Simulation summary

| Formula | Case | Functional | Remark | avg. bond length (stretching bonds) [Å] |
|---|---|---|---|---|
| α-cristobalite SiO2(101) surface with 4.9 single silanol groups per nm² | band of the C-C stretch of CH bonded to two C and Ru (mixed with the bend of CH bonded to two C and Ru; the higher in wavenumber of 2 such; 2 modes per cell) at the reacting site after the step O-H* + RuCp2 → O-Ru(C5H5)* + CpH, in-plane cell area of 1.6 nm² | DFT-PBEsol | the product may have lower forms | 1.440 |